Computed values

evGW0@PBEsol run on BaCaBiTaO6 in Cm finished: computed band gap Eg = 3.78 eV
GFN1-xTB (tight binding) run on GeSiC in P3m1, at 3 GPa finished: cell volume per atom = 15.0 Å^3/atom
PET-MAD-S 1.6 (machine-learned potential) run on HfZrGe2O8 in I-4m2 finished: C44 = 92.91 GPa, Hill-averaged Poisson ratio = 0.310, isotropic aggregate VP = 7.252 km s⁻¹, S-wave velocity of the polycrystalline material = 3.802 km s⁻¹, ΘD (elastic) = 557.8 K
r2SCAN meta-GGA run on BaSrIr4Ge4 in Cmmm finished: cell volume per atom = 20.1 Å^3/atom